According to HSE06 ΔSCF on r2SCAN+rVV10 geometries, a surface O atom (bonded to Si, and to Hf of the adsorbate; accepting an H bond from O; 0.3 Å above the adsorbate-free surface's top heavy atom) beside reacted Hf(NEtMe)4 (turned into C12H33HfN4 (with H from the slab, on O)) on hydroxylated α-quartz SiO2(0001) (9.7 geminal OH/nm²) (adsorbed at a surface density of 0.70 × 10¹⁴ per cm²) (remark: its lab check passed, but had no case like this; other products may be lower) has a core-level O 1s binding energy (from the vacuum level of the adsorbate-free surface, calibrated to one measured line) of 536.14 eV and a core-level O 1s binding-energy shift (relative to the substrate's own line) of -1.85 eV.
At the ωB97M-V//ωB97X-D3(BJ) level, the gas-phase ion-pair formation e⁻ + SiMe2(NEt2) → SiMe(NEt2)⁺ + CH3⁻ + e⁻ (remark: not checked against measurements) shows a thermochemical threshold energy at 0 K of 9.33 eV.
According to r2SCAN+rVV10//rev-vdW-DF2, the elementary step *Al(N(CH3)3) → *Al + *N(CH3)3 over Mo(110) (remark: this method puts whole depositions too far uphill) has a reaction energy (each species adsorbed separately) of 0.34 eV.
According to r2SCAN+rVV10//rev-vdW-DF2, the fragmentation of surface-bound Rh(cyclo[CCHCHCHCH]) into Rh and cyclo[CCHCHCHCH] adsorbates on the (110) face of RhAl (Al/Rh-terminated) (remark: this method puts whole depositions too far uphill) has a reaction energy (each species adsorbed separately) of 0.71 eV.
According to HSE06, orthorhombic Ca3Pd (Pnma) (r²SCAN geometry, c < a < b setting) has a mean Fermi velocity of 5.11 ×10⁵ m/s.
According to LAK on r2SCAN geometries, an O atom (bonded to 1 In, 1 Ga and 2 Zn; 2.73 Å from the defect) at an O vacancy holding one H (charge +1; as H on metal; the missing O was bonded to 1 In, 2 Ga and 1 Zn; nearest metals Ga at 1.9 Å, Ga at 2.2 Å, In at 2.3 Å, Zn at 2.5 Å and Ga at 3.0 Å) in low-density a-InGaZnO4 model with ρ = 4.75 g·cm⁻³ (remark: such values missed their lab check; a learned potential made the glass) has a quadrupole coupling C_Q of ¹⁷O of -1.93 MHz.
At the rev-vdW-DF2 on r2SCAN+rVV10 geometries level, single Cu atom on freestanding monolayer 1H-MoS2 with an O_S substitutional defect in the upper face (remark: not checked against measurements) shows a barrier to pass through the sheet from where it lands (from above) of 4.41 eV and a barrier to pass through the sheet from where it lands (from below) of 4.47 eV.
At the PBEsol ΔSCF on r2SCAN+rVV10 geometries level, a C atom (in a molecule with no bond to the surface; bonded to 3 H and C) of intact adsorbed EtOH on silicon (100) surface (2×1) whose dimers each carry one hydrogen atom and one OH group, with all the groups on the same side of the row (adsorbed at a surface density of 0.85 × 10¹⁴ per cm²) (remark: not checked against measurements) shows a core-level C 1s binding-energy shift (relative to C bonded to 3 H and C in gaseous EtOH) of -1.28 eV.
According to harmonic transition-state theory on rev-vdW-DF2, the reaction Ru(acac)(CO)* → Ru(acac)* + CO* on Ru(10-11) (acac: acetylacetonate) (remark: this method missed its lab check on barriers; close to its periodic image, so may depend on the cell's size) has a log10 of the backward rate constant in s⁻¹ (300 °C, per site at unit coverages) of 8.8.
At the ωB97M-V//ωB97X-D3(BJ) level, gaseous Mo(CO)(CNMe)⁺ (sextet, cation of: carbonyl(methyl isocyanide)molybdenum) shows an electronic energy of the quartet relative to the sextet of 0.33 eV.
According to one-shot HSE06 on r2SCAN+rVV10 orbitals and geometries, a free-standing ZrO2 slab (parent phase: polar orthorhombic Pca21, orientation: (010), cation layers: 4) (polar axis along c, 2 O per surface replaced by 2 F each, per 27 Å² cell) (remark: not checked against measurements; it may have no barrier to the lower form; only metastable) has a surface energy (mean of both faces, relative to the crystal and free HF and H2O at 0 K) of -0.98 J/m², an energy relative to the bulk monoclinic (P21/c) phase and free HF and H2O at 0 K of -346.1 meV per cation, an energy change from the bare film (per O replaced by 2 F, taking up HF and giving off H2O, negative if favorable) of -2.263 eV and a change in ionisation energy from the bare film (from the bulk band edge, mean of both faces) of 1.23 eV.
According to PBE0-D3(BJ)//ωB97X-D3(BJ), the electron-attachment-induced cleavage of vapor-phase TaOBr into neutral TaO and the atomic bromine anion (remark: not checked against measurements; a ground state's spin is unsure) has a thermochemical threshold energy at 0 K of 0.65 eV.
According to B2GP-PLYP-D3(BJ)//ωB97X-D3(BJ), the gas-phase dissociative electron attachment e⁻ + Mo(dmae) → Mo⁻ + dmae (dmae: 2-dimethylaminoethoxo) (remark: not checked against measurements) has a thermochemical threshold energy at 0 K of 2.97 eV.
At the RPBE//r2SCAN+rVV10 level, the reaction Co* + Cl* + H2(g) → CoH* + HCl(g) at a top Co atom (originally bonded to 5 Cl) on CoCl2 (10-14) (cell area 1.49 nm²) (remark: not checked against measurements; another spin state is close in energy) shows a reaction energy of the ligand's uptake of 1.23 eV.
At the r2SCAN+rVV10 level, OH adsorbed on hydroxylated α-Al2O3(0001), with 15.3 bridging OH per nm² (coverage 0.73 per nm², reacted: OH2 (with H from the surface, unbound)) (remark: not checked against measurements; other products may be lower) shows a reactive adsorption energy from the gas (negative if exothermic) of -1.02 eV.
At the r2SCAN-D4/SMD//B3LYP-D4 level, the aq. reaction producing GeH(OH)(GeH3)(SiH3) + SiH4 from H2O + GeH(GeH3)(SiH3)2 (un-ionized molecules at 1 M in pure water, without explicit solvation) (remark: checked against only a few measurements) shows a Gibbs energy of reaction at 25 °C of 7.3 kJ/mol.
At the r2SCAN-D4//ωB97X-D3(BJ) level, the protonolysis reaction NiCl2(g) + HCOOH(g) → Ni(HCOO)Cl(g) + HCl(g) (remark: the same calculation in ωB97M-V missed its lab check on transition metals' reaction enthalpies) shows a reaction enthalpy at 298 K of 6.9 kJ/mol.
At the r2SCAN+rVV10//rev-vdW-DF2 level, BH2F adsorbed on Rh(211) (remark: the same calculation in rev-vdW-DF2 missed its lab check; some starts fell apart, so it may be short-lived; the slab's lower magnetic state isn't used) shows an adsorption energy (negative if bound) of -2.43 eV and a formation energy (against BH3(g), HF(g) and H2(g)) of -3.85 eV.
At the PBEsol level, a single Cu adatom at a B-type step on Cu(111) with Ti in every other edge site (remark: the same calculation in r2SCAN+rVV10 missed its lab check on barriers; the added element's arrangement is assumed) shows a hopping barrier on the upper terrace of 0.057 eV, a hopping barrier along the step's foot of 0.667 eV, a barrier for descending the step by a hop, from its upper edge of 0.486 eV, a Ehrlich-Schwoebel barrier by a hop (descent saddle less terrace saddle) of 0.229 eV, a barrier for descending the step by exchange, from its upper edge of 0.039 eV and a Ehrlich-Schwoebel barrier by exchange (descent saddle less terrace saddle) of -0.218 eV.
At the r2SCAN+rVV10 level, a Fe_In center in InSb-I shows a unpaired electrons (charge 0) of 5 and a local moment on the Fe atom (charge 0, in its PAW sphere) of 3.49 μB.
According to TASK on r2SCAN geometries, heavily doped Ge (Fd-3m) with P substituting for 0.463% of the host atoms (2.0×10²⁰ cm⁻³) (neutral dopants arranged periodically, fixed undoped r2SCAN cell, without spin-orbit interaction, Ec evaluated at L) (remark: not checked against measurements) has a band velocity relative to the undoped band's (corrected for the array's band folding, at the Fermi surface) of 0.98, a spectral weight kept by the unfolded band (at the Fermi surface) of 94 %, a share of the band on P (at the Fermi surface) of 2.0 % and a share of the band on the replaced atom before doping (at the Fermi surface) of 0.5 %.
At the PBEsol ΔSCF on r2SCAN+rVV10 geometries level, an N atom (in C6H18HfN3; bonded to 2 C and Hf) of reacted Hf(NMe2)4 (split into C6H18HfN3 (on Hf and O) and C2H7N (with H from the slab, with no bond to the surface)) on hydroxyl-covered monoclinic HfO2(-111) with OH densities of 2.3 nm⁻² (terminal) and 2.3 nm⁻² (bridging) (adsorbed at a surface density of 0.76 × 10¹⁴ per cm²) (remark: not checked against measurements; other products may be lower) shows a core-level N 1s binding-energy shift (relative to N bonded to 2 C and Hf in gaseous Hf(NMe2)4) of -0.36 eV.
At the optB88-vdW//rev-vdW-DF2 level, CHC adsorbed on Al/Sc-terminated Al3Sc(111) precovered with 13.8 N per nm² (1.16 nm² cell) (remark: the same calculation in rev-vdW-DF2 missed its lab check on clean surfaces; the surface itself rearranges; the layer rearranges into a lower form than its reference; the layer is metastable) shows a formation energy (against CH4(g) and H2(g)) of 2.93 eV and a change in adsorption energy from the clean surface (positive if weaker) of 0.07 eV.
According to ωB97M-V/SMD//B3LYP-D4 with no outer waters, the monoanion [CdCl3(H2O)3]⁻ in water solution (six-coordinate, distorted octahedral, singlet spin state) has a lowest Wiberg bond order from Cd to Cl of 0.20, a highest Wiberg bond order from Cd to Cl of 0.21 and a Wiberg bond order from Cd to water of 0.06.
According to PBEsol + Landauer transport, P at the Σ11 (113) symmetric tilt boundary about [1-10] in fcc Ir (Ir-site substitution, solute areal density 1.17 nm⁻²) (remark: the same calculation in r2SCAN missed its lab check on pure metals' clean boundaries; may not be converged) has a specific resistance added to the clean boundary's of 0.074 fΩ m², a specific resistance of 0.353 fΩ m², a mean electron reflection probability of 42.0 % and a Landauer conductance per area of 1.190 ×10¹⁵ S/m².
At the PBE0-D3(BJ) level, the gas-phase reaction NbHF4 → NbF4 + H shows a Nb-H distance to the leaving ligand in the reactant of 1.730 Å, a total Wiberg-Mayer bond order to the leaving ligand of 0.87, a relaxed force constant of the bond that breaks of 212 N/m, a Bader charge on the leaving ligand in the reactant of -0.32 e and an electronic dissociation energy to unrelaxed fragments of 268 kJ/mol.
At the PBE0-D3(BJ)//ωB97X-D3(BJ) level, the gas-phase dissociation MoO2EtCl → Mo(O)EtCl + O (remark: not checked against measurements; a ground state's spin is unsure) shows a bond dissociation energy at 0 K of 6.35 eV.
At the PBE0-D3(BJ)//ωB97X-D3(BJ) level, the gas-phase ion-pair formation e⁻ + Ta(NEt)H3 → Ta(NEt)H2⁺ + H⁻ + e⁻ (remark: not checked against measurements) shows a thermochemical threshold energy at 0 K of 9.72 eV.
According to r2SCAN, Cu migration by the vacancy mechanism in WC (P-6m2) (on W's site, paired with a vacancy of W) has a Bader charge of Cu (at the transition state) of 0.54 e, a magnetic moment of Cu (at the transition state) of 0.0 μB, a relaxation volume (at the transition state) of -0.5 Å³, a shortest Cu-C distance (at the transition state) of 2.25 Å and a shortest Cu-W distance (at the transition state) of 2.81 Å.
According to r2SCAN-D4//ωB97X-D3(BJ), the gas-phase ion-pair formation e⁻ + SiF(NMe2)2 → Si(NMe2)2⁺ + F⁻ + e⁻ (remark: not checked against measurements) has a thermochemical threshold energy at 0 K of 8.83 eV.
According to optB88-vdW//rev-vdW-DF2, CCCC adsorbed at the Si-terminated (011) face of MnP-structured RhSi, with axes b < a < c (remark: the same calculation in rev-vdW-DF2 missed its lab check) has a formation energy (against CH4(g) and H2(g)) of 7.97 eV.
At the PBE0-D3(BJ)//ωB97X-D3(BJ) level, the gas-phase dissociative electron attachment e⁻ + Li(OAc) → Li + OAc⁻ (remark: not checked against measurements) shows a thermochemical threshold energy at 0 K of 1.87 eV.